W (space group Im-3m), interstitial P, under 1 bar each of PH3 and H2, if no compound forms by RPBE on rescaled r2SCAN geometries (remark: not checked against measurements) -> base-10 logarithm of the solid solubility of phosphorus at 100 °C in atoms per matrix atom -74.2, base-10 logarithm of the solid solubility of phosphorus at 400 °C in atoms per matrix atom -40.8, base-10 logarithm of the solid solubility of phosphorus at 800 °C in atoms per matrix atom -25.2
Ru (space group P63/mmc), P trapped at a vacancy, vacancies in equilibrium, under 1 bar of P2, if no compound forms by PBEsol on rescaled r2SCAN geometries (remark: not checked against measurements; beyond the dilute limit, so only a formal value) -> base-10 logarithm of the solid solubility of phosphorus at 100 °C in atoms per matrix atom 9.8, base-10 logarithm of the solid solubility of phosphorus at 400 °C in atoms per matrix atom 3.9, base-10 logarithm of the solid solubility of phosphorus at 800 °C in atoms per matrix atom 1.3